Simulation summary

Q: What does r2SCAN+rVV10 give for the etch step (*Si)GeH3 + H(g) → *Si• + GeH4(g) (H• breaking the last Ge-Si back bond, from the Ge side; once the site has reacted with 2 H2) on (100)-oriented Si0.5Ge0.5 with a 2×1 surface whose dimer atoms each carry one H (one Ge whose initial neighbour distances are H 1.53, H 1.53, H 1.54, Si 2.40 Å, with the 2.40 Å bond the one that breaks, in a 1.22 nm² cell) (remark: its k-points omit Γ, so the gap may be too wide; one random arrangement of the alloy)?
A: The highest occupied level of the slab (before the step, relative to vacuum) is -5.11 eV and the lowest unoccupied level of the slab (before the step, relative to vacuum) is -3.30 eV.

Q: What does HSE06 (partly with r2SCAN force constants) + T-matrix and Boltzmann transport give for interstitial Fe in BN in F-43m (charge +1, 1 unpaired electron, no free-carrier scattering) (remark: the same calculation in r2SCAN missed its lab check on dopants that give free carriers; the defect's scattering is probably a little low; leaves out scattering by the defect's spin or reorientation; rough, as it's largely extrapolated to long waves; from a small supercell, whose images affect the defect strongly; rough, as a distortion around the defect is nearly unstable)?
A: The lattice thermal conductivity at 300 K (1e21 defects/cm³) is 50.4 W/(m K).

Q: What does HSE06 ΔSCF give for an N atom (bonded to 4 Si at 1.75 to 1.99 Å; 2.8 Å from the defect's centre; 4.2 Å into the amorphous Si3N4 from the interface at the N face (000-1) of Al0.25Ga0.75N) at interstitial H (charge +1; 4.7 Å into the amorphous Si3N4 from the interface at the N face (000-1) of Al0.25Ga0.75N) in a stack of Al0.25Ga0.75N capped with Si3N4 on its polar surfaces (remark: atoms' shifts narrowly missed their lab check; one small model of the interface; includes this model's interface dipole)?
A: The core-level N 1s binding-energy shift (relative to the mean line inside the Al0.25Ga0.75N without the defect) is 1.96 eV.

Task: estimate the r²SCAN result for the Mn_Si substitutional defect at the Σ11 (113) symmetric [1-10]-tilt grain boundary in fluorite NiSi2 (areal solute density 1/0.72 nm⁻²) (remark: not checked against measurements; the cut leaves faces that lie above the crystal's plain ones).
Answer: Rice-Wang change in the work of separation per solute atom (negative if embrittling) (solute at its most stable site on either fracture surface) 1.11 eV, change in the work of separation per area (solute at its most stable site on either fracture surface) 0.25 J/m² and free-surface segregation energy from a substitutional site in bulk NiSi2 (negative if bound) (solute at its most stable site on either fracture surface) 0.69 eV